Computed values

crystal & symmetry & case & functional & remark & result \\
\hline
SnTiBa$_{2}$O$_{6}$ & P4/mmm, #123 & +1.5% [001] uniaxial strain & PET-OMat-S (machine-learned potential) & - & energy relative to the unstrained cell 1.927 meV/atom; uniaxial stress, positive in tension 2.944 GPa \\
W$_{2}$NbGe$_{2}$Si$_{4}$ & Fmm2, #42 & -1.5% [010] uniaxial strain & PET-OMat-S (machine-learned potential) & - & energy relative to the unstrained cell 3.880 meV/atom; uniaxial stress, positive in tension -5.815 GPa \\
SnSeTe & - & two-dimensional (2D) nanosheet, +3% equibiaxial in-plane strain & r2SCAN+rVV10 & - & energy relative to the unstrained cell 13.36 meV/atom; mean in-plane stress, positive in tension 3.285 N/m \\
GaBN$_{2}$ & P-4m2, #115 & +1% [110] uniaxial strain & PBEsol & - & energy relative to the unstrained cell 0.778 meV/atom; uniaxial stress, positive in tension 3.169 GPa \\
Cr$_{2}$BaO$_{5}$ & Pmmn, #59 & uniaxial strain ∥ [001]: +4.5%, transverse dimensions constant & PBEsol & doubtful: two programs disagree under PBEsol & energy relative to the unstrained cell 5.177 meV/atom \\
Al$_{2}$SSe$_{2}$ & Cc, #9 & +1% [001] uniaxial strain & MACE-MPA-0 (machine-learned potential) & - & energy relative to the unstrained cell 0.511 meV/atom; uniaxial stress, positive in tension 0.661 GPa \\
InAlPt & P4/nmm, #129 & uniaxial strain ∥ [100]: +2.25%, transverse dimensions constant & SevenNet-0 (machine-learned potential) & - & energy relative to the unstrained cell 4.370 meV/atom; uniaxial stress, positive in tension 3.013 GPa \\
ordered PuSe$_{0.25}$S$_{0.75}$ & Pm-3m, #221 & biaxially strained by +1.6% in the (001) plane & SevenNet-l3i5 (machine-learned potential) & - & energy relative to the unstrained cell 5.925 meV/atom; mean in-plane stress, positive in tension 2.533 GPa \\
Ag$_{5}$Pd$_{4}$ & C2/m, #12 & biaxially strained by -0.75% in the (001) plane & EAM (force field) & - & energy relative to the unstrained cell 0.834 meV/atom; mean in-plane stress, positive in tension -1.146 GPa \\
magnesium boron nitride & P4/mmm, #123 & (100) in-plane biaxial strain of +1.5%, no out-of-plane cell relaxation & r2SCAN & - & energy relative to the unstrained cell 4.714 meV/atom; mean in-plane stress, positive in tension 4.917 GPa \\
thortveitite-type In2Ge2O7 & C2/m & -1.2% biaxial strain in the (100) plane & PBEsol & - & energy relative to the unstrained cell 2.018 meV/atom; mean in-plane stress, positive in tension -1.915 GPa \\
Ga$_{4}$In$_{3}$BSb$_{8}$ & P3m1, #156 & +2.4% [11-20] uniaxial strain & PBEsol & - & energy relative to the unstrained cell 3.083 meV/atom; uniaxial stress, positive in tension 1.504 GPa \\
hafnium tetrachloride & P2/c, #13 & biaxially strained by -1% in the (001) plane & rev-vdW-DF2 & - & energy relative to the unstrained cell 0.686 meV/atom; mean in-plane stress, positive in tension -0.266 GPa \\
Mo$_{4}$Cr$_{2}$Ta$_{3}$ & P-3m1, #164 & +0.75% [1-100] uniaxial strain & SevenNet-l3i5 (machine-learned potential) & - & energy relative to the unstrained cell 0.276 meV/atom; uniaxial stress, positive in tension 0.755 GPa \\
Cu$_{3}$Mg$_{2}$SbO$_{6}$ & R-3c, #167 & biaxially strained by -1.6% in the (10-10) plane & MACE-MPA-0+D3(BJ) (machine-learned potential) & - & energy relative to the unstrained cell 5.605 meV/atom; mean in-plane stress, positive in tension -4.780 GPa \\
Ga$_{2}$Y$_{2}$Se & R-3m, #166 & biaxially strained by -1.5% in the (0001) plane & PET-MAD-S 1.6 (machine-learned potential) & - & energy relative to the unstrained cell 5.527 meV/atom; mean in-plane stress, positive in tension -2.675 GPa \\
NbHf$_{2}$TiO$_{8}$ & Cm, #8 & +1.2% [001] uniaxial strain & SevenNet-l3i5 (machine-learned potential) & - & energy relative to the unstrained cell 1.165 meV/atom; uniaxial stress, positive in tension 2.313 GPa \\
Ga$_{3}$In$_{3}$P$_{5}$As & P3m1, #156 & +2% [1-100] uniaxial strain & PET-MAD-S 1.6 (machine-learned potential) & - & energy relative to the unstrained cell 2.887 meV/atom; uniaxial stress, positive in tension 1.965 GPa \\
CdMgRb$_{2}$F$_{6}$ & Fm-3m, #225 & biaxially strained by +1% in the (001) plane & PBEsol & - & energy relative to the unstrained cell 1.202 meV/atom; mean in-plane stress, positive in tension 1.287 GPa \\
Pb$_{2}$AgCu$_{3}$Te$_{6}$ & P1, #1 & +3% [001] uniaxial strain & SevenNet-0 (machine-learned potential) & - & energy relative to the unstrained cell 0.874 meV/atom; uniaxial stress, positive in tension 0.299 GPa \\
Co2Ag2Ir3 & Cm & +1.6% biaxial strain in the (001) plane & SevenNet-0 (machine-learned potential) & doubtful: it relaxed to a cell whose proportions differ from the given one's by over 8% & energy relative to the unstrained cell 1.993 meV/atom; mean in-plane stress, positive in tension 1.376 GPa \\
Pb4MgS3Se2 & I4mm & +3% shear strain between [100] and [001] & PBEsol & - & energy relative to the unstrained cell 0.781 meV/atom; shear stress 0.324 GPa \\
PtIr$_{7}$ & Fmm2, #42 & -1.5% [001] uniaxial strain & GFN1-xTB (tight binding) & - & energy relative to the unstrained cell 2.812 meV/atom; uniaxial stress, positive in tension -4.225 GPa \\
HgCu$_{2}$SiO$_{4}$ & Pmn2$_{1}$, #31 & -1.5% [010] uniaxial strain & r2SCAN & - & energy relative to the unstrained cell 0.599 meV/atom; uniaxial stress, positive in tension -0.991 GPa \\
rock-salt thallium chloride & - & biaxially strained by -2% in the (110) plane & PBEsol & - & energy relative to the unstrained cell 2.883 meV/atom; mean in-plane stress, positive in tension -0.702 GPa \\
beta-InSe & P63/mmc & +2% uniaxial strain along [0001] & LDA & - & energy relative to the unstrained cell 1.396 meV/atom; uniaxial stress, positive in tension 0.734 GPa \\
ZrRuMnAl & F-43m & -0.8% uniaxial strain along [001] & PET-OMat-S (machine-learned potential) & - & energy relative to the unstrained cell 0.490 meV/atom; uniaxial stress, positive in tension -1.224 GPa \\
AgCuB$_{2}$Se$_{4}$ & I-4, #82 & (001) in-plane biaxial strain of +1.5%, no out-of-plane cell relaxation & PBEsol & - & energy relative to the unstrained cell 4.552 meV/atom; mean in-plane stress, positive in tension 2.944 GPa \\
AuTi$_{4}$C$_{2}$As & P-6m2, #187 & +3% [11-20] uniaxial strain & PET-OMat-S (machine-learned potential) & - & energy relative to the unstrained cell 6.020 meV/atom; uniaxial stress, positive in tension 4.801 GPa \\
CuGaO2 & Pna21 & -1.6% uniaxial strain along [001] & PBEsol & - & energy relative to the unstrained cell 1.252 meV/atom; uniaxial stress, positive in tension -2.063 GPa \\
LiNaGeTeO$_{6}$ & R3, #146 & biaxially strained by -2% in the (0001) plane & PBEsol & - & energy relative to the unstrained cell 10.20 meV/atom; mean in-plane stress, positive in tension -6.793 GPa \\
Ag2CO3 & P21/m & -1.5% uniaxial strain along [100] & r2SCAN & - & energy relative to the unstrained cell 0.526 meV/atom; uniaxial stress, positive in tension -0.644 GPa \\